| Compound | System | Theory | Remark | Overall reaction energy per atom removed [eV] |
|---|---|---|---|---|
| HfF₄ (100) surface | reaction Hf* + 4 F* + 4 HBr(g) → Hf vacancy + HfBr4(g) + 4 HF(g) at a top Hf atom (originally bonded to 6 F), 1.52 nm² cell | ωB97M-V//r2SCAN+rVV10 | r2SCAN+rVV10 missed its lab check on which materials etch | 4.45 |
| bare α-Al2O3(0001) | reaction Al* + 3 HCl(g) + CO(g) → Al vacancy holding 3 H + AlCl3(CO)(g) at a top Al atom (originally bonded to 3 O), 1.37 nm² cell | HSE06-D3(BJ)//r2SCAN+rVV10 | not checked against measurements | -1.79 |
| α-AlF3(01-12) at its fivefold site | reaction Al* + 3 F* + NH3(g) → Al vacancy + AlF2(NH2)(g) + HF(g) at a top Al atom (originally bonded to 5 F), 1.92 nm² cell | rev-vdW-DF2//r2SCAN+rVV10 | r2SCAN+rVV10 missed its lab check on which materials etch | 5.58 |